We ran r²SCAN on TiY₂LaLiO₇ (space group P2₁) and found that its computed band gap is 3.64 eV.